Calculated properties

formula	case	theory	remark	log₁₀ of the uptake rate on bare Si relative to that on Si2N2O (T = 400 °C)	log₁₀ of the uptake rate on bare Si relative to that on Si2N2O (T = 500 °C)	log₁₀ of the uptake rate on bare Si relative to that on Si2N2O (T = 600 °C)
bare Si(100), with buckled dimers (p(2×2)) versus amorphous Si2N2O with 1.7 NH2, 3.4 OH and 3.4 NH per nm²	initial uptake of GeCl4 with no inhibitor, precursor supplied at 10 Pa	transition-state theory on r2SCAN+rVV10 (no better than guessing on published processes)	this method missed its lab check on sticking probabilities; first steps on ideal surfaces, not a film's selectivity; one patch of a glass that a learned potential made; the slab has a lower form; this approach missed its lab check on selectivity; uptake on bare Si may be too low	3.8	3.5	3.3